DFT results

Crystal  Space group  Method  Result  lab value
AgBr  F-43m  DFT-r2SCAN  mass density 5.12 g/cm^3; ΔE vs. competing phases 32 meV atom⁻¹; cohesive energy of the solid 2.52 eV per atom  AgBr (Fm-3m): cohesive energy 496.8 kJ/mol (298 K); AgBr (bromyrite, Fm-3m): density 6.473 g/cm³ (298 K)
LiAlH4 (lithium aluminum hydride)  Pnma  DFT-r2SCAN  mass density 1.11 g/cm^3; ΔE vs. competing phases 56 meV atom⁻¹; cohesive energy of the solid 2.59 eV per atom  LiAlH4 (P21/c): cohesive energy 1472.7 kJ/mol (298 K); LiAlH4 (phase not stated): density 0.917 g/cm³ (298 K, monoclinic)
Co9NbTa2  R-3m  DFT-r2SCAN  mass density 11.50 g/cm^3; ΔE vs. competing phases 28 meV atom⁻¹; cohesive energy of the solid 5.47 eV per atom; total DOS at the Fermi energy 0.74 per eV per atom  -
cryolite-type DyK3F6  -  DFT-r2SCAN  mass density 3.54 g/cm^3; ΔE vs. competing phases 27 meV atom⁻¹  -